Compound & Symmetry & Method & Result \\
\hline
In$_{3}$IrRh$_{2}$Mg$_{3}$ & P$\bar{6}$2m & r²SCAN & mean Mg Bader volume 5.7 Å^3; mean Rh Bader volume 23.7 Å^3; mean Ir Bader volume 30.4 Å^3; mean In Bader volume 20.7 Å^3 \\
PuNp$_{2}$Tl$_{3}$S$_{6}$ & C2/m & r2SCAN+rVV10 & mean Tl Bader volume 30.3 Å^3; mean Np Bader volume 20.9 Å^3; mean Pu Bader volume 20.7 Å^3; mean S Bader volume 28.4 Å^3 \\